Be3CdTe4 (P-43m)
functional: HSE06
calculated electronic band gap: 2.62 eV

magnesium copper silicide Mg2Cu3Si (R-3m, #166)
functional: HSE06
calculated electronic band gap: 0.00 eV

PbB2GeO6 (R-3)
functional: vdW-DF2
cell volume per atom: 12.1 Å³ per atom

stannite-type Cu2CdSiTe4
functional: LDA
cell volume per atom: 27.2 Å³ per atom

Ti-Ag compound Ti3Ag5 (Amm2, #38)
functional: EAM (force field)
isotropic shear modulus μ (Hill approximation): 32.53 GPa
Young's modulus (Voigt–Reuss–Hill average): 89.10 GPa
highest zone-center phonon frequency of the computed cell: 249.2 cm⁻¹
mixing energy relative to Ti and Ag in the P63/mmc structure: 1.574 meV atom⁻¹
ν_H: 0.370
aggregate compressional wave velocity V_P: 4.412 km s⁻¹

Cd2HfZn3 (P4/mmm), on the lattice of Mg2HfZn3
functional: PBEsol
DOS within ~0.2 eV of E_F: 0.304 states/eV per atom

AuCuGa2O4 (P-6m2)
functional: PBEsol
elastic modulus C33: 476.0 GPa
elastic modulus C44: 29.81 GPa
ν_H: 0.342
aggregate compressional wave velocity V_P: 5.472 km s⁻¹
isotropic aggregate V_S: 2.679 km s⁻¹
Debye temperature derived from elastic moduli: 397.8 K

ordered Si0.5Ge0.3Sn0.2 (R3m, #160), P = 2 GPa
functional: HSE06
remark: doubtful
calculated electronic band gap: 0.28 eV